Simulation summary

## Mg3ZnO4 [No. 65], +2% biaxial strain parallel to (001)
GGA-PBEsol results
remark: without LO-TO splitting
top zone-centre optical mode: 536 cm-1

## NaCdPO4 [I-4], -3% biaxial strain in the (100) plane
GGA-PBEsol results
remark: without LO-TO splitting
top zone-centre optical mode: 1010 cm-1

## CaLaAu2 [Fm-3m]
GGA-PBEsol results
volume per atom: 24.3 Å³/atom

## In4NAs3 [No. 156], at p = 4.5 GPa
HSE results
volume per atom: 23.5 Å³/atom

## CrB-type YGe [No. 63], +2.4% shear, axes [010] and [100]
SevenNet-0 (machine-learned potential) results
remark: without LO-TO splitting
top zone-centre optical mode: 155 cm-1

## Bi4Sb2S3 [No. 164], +2.25% (0001) biaxial strain, out-of-plane dimension fixed
TASK results
calculated band gap: 0.92 eV

## Hf2MnAu [P4/mmm]
HSE results
volume per atom: 17.7 Å³/atom

## ScAlNb2O8 [P2]
r²SCAN results
volume per atom: 10.9 Å³/atom

## BiBr3 [C2/m], -0.5% biaxial strain in the (001) plane
r2SCAN+rVV10 results
lattice parameter a: 7.097 Å
b-axis lattice constant: 12.29 Å
cell length c: 6.839 Å
calculated density: 5.319 g cm⁻³
mean nearest-neighbour distance: 2.871 Å
minimum first-shell distance around Bi: 2.870 Å
experiment: unstrained BiBr3 (P21/c): density 5.6 g/cm³ (printed as specific gravity)

## MgLu2HfO6 [No. 146]
LDA results
effective mass of electrons: 0.44 m0

## Hf2Ti2CN3 [No. 156]
r²SCAN results
electronic density of states near the Fermi level (within about 0.2 eV): 0.297 states/eV per atom

## WTaRuNi [Pmmm]
AM05 results
ΔHf: -0.10 eV per atom

## Y6Pd2LiAg3 [No. 107]
GAM results
volume per atom: 24.6 Å³/atom

## CdCaTe2 [No. 123]
r²SCAN results
electronic density of states near the Fermi level (within about 0.2 eV): 0.271 states/eV per atom
Fermi-surface average of vF: 3.283 10⁵ m/s

## TaNbCu3Ti3 [No. 99]
r²SCAN results
remark: without LO-TO splitting
top zone-centre optical mode: 289 cm-1

## Cs2Li4Br5Cl [No. 121], at p = 0.5 GPa
HSE results
calculated direct gap Eg,dir: 5.922 eV

## GeSb2S4 [No. 166]
r2SCAN+rVV10 results
remark: doubtful
hole effective mass (harmonic mean over directions): 0.627 m0

## Co5Ni [No. 123], using the Rh5Ni cell parameters
HSE results
remark: doubtful: the run may have ended in a false, metastable or unconverged electronic or spin state; without LO-TO splitting
top zone-centre optical mode: 261 cm-1

## K2TiCl2I4 [C2/m], on the lattice of K2HfCl2I4
r²SCAN results
mean nearest-neighbour distance: 2.753 Å
average distance from the Ti site to its 2 nearest neighbors: 2.310 Å

## NbCoSi [F-43m]
DD-RSH-CAM results
calculated band gap: 1.28 eV

## TeSe5 [No. 5]
LDA results
calculated band gap: 0.16 eV

## Cu2HgO4 [I41/amd]
LDA results
calculated direct gap Eg,dir: 0.888 eV

## AgZn2Ga [No. 160], +2.25% shear, axes [1-100] and [11-20]
PET-MAD-S 1.6 (machine-learned potential) results
remark: without LO-TO splitting
top zone-centre optical mode: 209 cm-1

## AuSn2Sb [No. 166]
WC results
calculated band gap: 0.00 eV